Simulation summary

Formula, Symmetry, Theory, Remark, ΔEf [eV/atom], measured
Ca4Ni, Pm-3m, DFT (r2SCAN), -, 0.00, -
KLiZrF6, "P312, trigonal", MS-PBEl, -, -3.35, -
GaAl3P2Sb2, R3m, N12, -, -0.17, -
BeHgS2, Pmc21, PET-OMAD-S (machine-learned potential), -, -0.60, -
ZrWS4, "Cm, monoclinic", DFT (LDA), -, -1.36, -
Pd7Al, "Fm-3m, cubic", vdW-DF3-opt1, -, -0.32, -
KSnP, "R3m, rhombohedral", r²SCAN+D3(BJ), doubtful: it includes the strain energy of another functional's geometry, -0.47, -
Sr2Ca2As2S, "I4/mmm, tetragonal", DFT (r2SCAN), -, -1.53, -
WAl2Cu, "P4/mmm, tetragonal", PET-OMat-S (machine-learned potential), -, -0.03, -
WNi2, "Immm, orthorhombic", DFT-PBEsol, -, -0.11, -
Al2O3, P63/mmc, BLYP, -, -3.23, Al2O3 (phase not stated): formation enthalpy = -1676 kJ/mol (298.15 K)
LaInSe2, "P2_1, monoclinic", r²SCAN+D3(BJ), doubtful: it includes the strain energy of another functional's geometry, -1.58, -